DFT results

WSe3 [P4/ncc]; PET-OMAD-S (machine-learned potential) (remark: doubtful: it includes the strain energy of another functional's geometry); structural energy difference relative to the P$\bar{4}$21m form: -123.9 meV/atom
WO$_3$ [#129]; DFT (r2SCAN); structural energy difference relative to the P$\bar{4}$21m form: 4.12 meV/atom